DFT results

DFT-r2SCAN gives an Y₃BBr₃(100) slab (I4₁32, no. 214) a r2SCAN molecular adsorption energy of H₂ of -0.23 eV.
DFT-r2SCAN gives the (010) surface plane of scandium tantalum nitride Sc₃TaN₄ (Cmmm, no. 65) a r2SCAN molecular adsorption energy of H₂ of -0.12 eV.
DFT-r2SCAN gives the (102̄) surface plane of yttrium rhodium carbide Y₆Rh₂C (P2₁/c, no. 14) a r2SCAN molecular adsorption energy of H₂ of -0.10 eV.
DFT-r2SCAN predicts that the (100) surface of Ti3InN (Pm-3m) has a r2SCAN molecular adsorption energy of H₂ of -0.37 eV.
DFT-r2SCAN predicts that the (100) surface of FeAl2O4 (Fd-3m) has a r2SCAN molecular adsorption energy of H₂ of -0.08 eV.
DFT-r2SCAN predicts that the (001) surface plane of strontium palladium silicide SrPd₄Si₄ (I4/m, no. 87) has a r2SCAN molecular adsorption energy of H₂ of -0.11 eV.
DFT-r2SCAN predicts that the (100) surface of GdTiO3 (Pnma) has a r2SCAN molecular adsorption energy of H₂ of -0.13 eV.
DFT-r2SCAN gives a SbTeO₃Cl(100) slab (Pnma, no. 62) a r2SCAN molecular adsorption energy of H₂ of -0.06 eV.
DFT-r2SCAN gives the (0001) surface plane of Ca-Cu-Al compound Ca₃Cu₂Al₇ (R3̄m, no. 166) a r2SCAN molecular adsorption energy of H₂ of -0.09 eV.
DFT-r2SCAN gives the (101) surface of K2TiO3 (Cmcm) a r2SCAN molecular adsorption energy of H₂ of -0.10 eV.
DFT-r2SCAN predicts that the (010) surface of Sc3GeSe2 (Immm) has a r2SCAN molecular adsorption energy of H₂ of -0.19 eV.
DFT-r2SCAN predicts that a Ca₃TeO₆(011̄2) slab (R3̄, no. 148) has a r2SCAN molecular adsorption energy of H₂ of -0.24 eV.
DFT-r2SCAN gives the (10-11) surface of Fe8Ga (R-3) a r2SCAN molecular adsorption energy of H₂ of -0.26 eV.
DFT-r2SCAN predicts that the (010) surface plane of tantalum oxide Ta₂O₅ (Pmmn, no. 59) has a r2SCAN molecular adsorption energy of H₂ of -0.13 eV.
DFT-r2SCAN gives the (001) surface plane of magnesium vanadium oxide Mg₄VO₅ (I4/m, no. 87) a r2SCAN molecular adsorption energy of H₂ of -0.35 eV.
DFT-r2SCAN predicts that a C49 ZrSi₂(021) slab has a r2SCAN molecular adsorption energy of H₂ of -0.09 eV.